First-principles data

With DFT-PBEsol, we obtain for RuAl (CsCl prototype), Σ3 (111)[1-10] symmetric tilt grain boundary, Mg on Ru site (solute coverage of one atom per 0.62 nm²) (remark: not checked against measurements) a min E_seg vs. substitutional solute in bulk RuAl (E_seg < 0: segregation favored) of -0.18 eV.